| Crystal | Symmetry | Case | Theory | Result |
|---|---|---|---|---|
| Co₆FeMn | P4/mmm, tetragonal | - | DFT (PBEsol) | cell length a 3.470 Å; lattice constant c 6.912 Å |
| Ge2SSe | - | sheet, +0.5% biaxial strain in its plane | rev-vdW-DF2 | theoretical band gap Eg 1.34 eV |